Simulation summary

crystal  space group  system  theory  remark  substitution energy [eV]
wolframite-type gallium tantalate  -  hydrogen-for-oxygen substitution (next to 2 Ga and 1 Ta), 1/16 substitution  HSE  doubtful: it includes the strain energy of another functional's geometry  5.4
stannite-type Cu2HgSnS4  -  selenium-for-tin substitution, 1/5 substitution  DFT-LDA  doubtful: it includes the strain energy of another functional's geometry  2.3
Ruddlesden-Popper barium orthostannate  -  ruthenium-for-tin substitution, 1/5 substitution  r2SCAN+D3(BJ)  -  2.5
trigonal S6 Ti1 Zr2  P-3m1  phosphorus-for-sulfur substitution (site 2 of 3), 1/24 substitution  DFT-LDA  doubtful: it includes the strain energy of another functional's geometry  2.5
hexagonal Ni1 P1 V1  P-62m  arsenic-for-phosphorus substitution (3-fold site), 1/9 substitution  GGA-PBEsol  -  1.2
tetragonal Bi2 Cl1 Eu1 O4  P4/mmm  bromine-for-chlorine substitution, 1/4 substitution  PET-OMat-S (machine-learned potential)  -  0.4
Zn3SeTe2  Pmm2  As substituting for Te (site 2 of 3), 1 in 8  r²SCAN  -  1.3
tetragonal Mg2 Pt9 Sb1  P4/mmm  cadmium-for-magnesium substitution, 1/8 substitution  PET-OMAD-S (machine-learned potential)  -  1.6
orthorhombic Ba2 O5 Sc2  Pbam  sulfur-for-oxygen substitution (site 2 of 3), 1/20 substitution  r²SCAN  -  3.1
ZrTa4  I4/m  Nb substituting for Ta, 1 in 20  r²SCAN  -  -0.1
A15 Nb3Ge  Pm-3n  Ta substituting for Nb, 1 in 24  PET-OMat-S (machine-learned potential)  -  0.2
monoclinic Hg2 Se1 Te4 Zn3  Cm  sulfur-for-tellurium substitution (site 3 of 4), 1/12 substitution  mBEEF  doubtful: it includes the strain energy of another functional's geometry  -0.1
tetragonal Cd1 Cu2 Se4 Si1  I-42m  nitrogen-for-selenium substitution, 1/16 substitution  r²SCAN  -  1.5
monoclinic copper germanium telluride (Cu2GeTe3)  Cc  lead-for-germanium substitution, 1/6 substitution  r²SCAN  -  0.0
Pd3Ni3GeSi5  P4mm  Pt substituting for Ni (site 2 of 3), 1 in 12  r²SCAN  -  -0.5
chalcopyrite zinc tin arsenide  -  germanium-for-zinc substitution, 1/8 substitution  r2SCAN+rVV10  doubtful: it includes the strain energy of another functional's geometry  2.0
hexagonal Co12 Mo2 Ti1 W1  P-6m2  rhenium-for-molybdenum substitution, 1/6 substitution  OFR2  doubtful: it includes the strain energy of another functional's geometry  0.1
Ni2Ge  P63/mmc  Bi substituting for Ge, 1 in 12  r²SCAN  -  2.3
tetragonal Au1 Pd1 Sn4  P4/mmm  antimony-for-tin substitution, 1/16 substitution  SevenNet-l3i5 (machine-learned potential)  -  0.2
monoclinic Cu8 Ru3  C2/m  silver-for-ruthenium substitution (next to 11 Cu and 1 Ru), 1/9 substitution  r²SCAN  -  -0.3
orthorhombic C2 Ti1 W1  Pmm2  tantalum-for-titanium substitution, 1/8 substitution  DFT-LDA  doubtful: it includes the strain energy of another functional's geometry  -0.2
rhombohedral Pt1 Te1  R-3m  germanium-for-tellurium substitution, 1/14 substitution  r2SCAN+rVV10  doubtful  0.5
tetragonal Al4 Ca3 Pd4  I-42m  platinum-for-palladium substitution, 1/12 substitution  SCAN+rVV10  doubtful: it includes the strain energy of another functional's geometry  -0.9
Heusler NbRu2Al  -  vanadium-for-ruthenium substitution, 1/16 substitution  PET-OMat-S (machine-learned potential)  -  1.3